Computed values

[PBEsol] AlSb, neutral Sb vacancy defect (Vac_Sb), 32-atom cell (remark: doubtful): net spin moment of the cell = 0.001 μB, largest spin moment on one atom = 0.000 μB
[PBE] ScBi2FeO6 [R3], Mn atom occupying a Fe lattice site (Mn_Fe), 1 in 4: net spin moment of the cell = 19 μB, largest spin moment on one atom = 3.954 μB
[LDA] CsHgSb [P63/mmc], Sn atom occupying a Sb lattice site (Sn_Sb), 25% Sn (remark: doubtful): net spin moment of the cell = 0.404 μB, largest spin moment on one atom = 0.080 μB
[PBE+D3(BJ)] WSeS [P3m1], Bi atom occupying a Se lattice site (Bi_Se) (site 3 of 3), 8.33% Bi (remark: doubtful: the moment doesn't fit the electron count, so bands are partly filled on this k-mesh): net spin moment of the cell = 0.746 μB, largest spin moment on one atom = 0.106 μB
[PBEsol] OsSi [R3], neutral Si vacancy defect (Vac_Si) (4-fold site), under +1% of biaxial strain in the (111) plane, 32-atom cell (remark: doubtful): net spin moment of the cell = 0.436 μB, largest spin moment on one atom = 0.105 μB
[PBEsol] orthorhombic SrH2, neutral Li interstitial defect (Li_i), 24-atom cell (remark: doubtful: the moment doesn't fit the electron count, so bands are partly filled on this k-mesh): net spin moment of the cell = 0.705 μB, largest spin moment on one atom = 0.034 μB
[PBEsol+D3(BJ)] Li2SiO3 [Cmc21], neutral Si vacancy defect (Vac_Si), 36-atom cell: net spin moment of the cell = 2 μB, largest spin moment on one atom = 0.856 μB
[PBEsol] TiNbCo4 [F-43m], neutral Ti vacancy defect (Vac_Ti), 24-atom cell (remark: doubtful): net spin moment of the cell = 2.379 μB, largest spin moment on one atom = 0.407 μB
[PBE] KLaTi2O6 [Amm2], F atom occupying an O lattice site (F_O) (site 3 of 3), 1 in 18 (remark: doubtful): net spin moment of the cell = 0.128 μB, largest spin moment on one atom = 0.028 μB
[LDA] Na3TaS4 [P-43m], neutral Ta vacancy defect (Vac_Ta), 32-atom cell: net spin moment of the cell = 5 μB, largest spin moment on one atom = 0.634 μB
[mBJ] CsLi2Cl3 [Cmcm], Zn atom occupying a Li lattice site (Zn_Li), 1 in 8: net spin moment of the cell = 1 μB, largest spin moment on one atom = 0.344 μB
[WC] In4AlPAs4 [Cm], neutral As vacancy (site 2 of 4), 30-atom cell (remark: doubtful): net spin moment of the cell = 0.000 μB, largest spin moment on one atom = 0.000 μB